DFT results

Within PBEsol, cubic HgF$_2$ (at p = 1.5 GPa) is found to have a direction-averaged hole mass m$_h$ (harmonic mean) of 2.393 m_e.
Within PBEsol, hcp Ag (P63/mmc) (-0.5% biaxial strain in the (0001) plane) (remark: without LO-TO splitting) is found to have a highest Γ-point phonon frequency of 178 1/cm.
hexagonal TaB$_2$ was studied in PET-OMAD-S (machine-learned potential) (remark: without LO-TO splitting), where its highest Γ-point phonon frequency equals 777 1/cm.
Within PET-OMAD-S (machine-learned potential), ZrHg3 (Pm-3m) is found to have a K$_0$ of 102 GPa.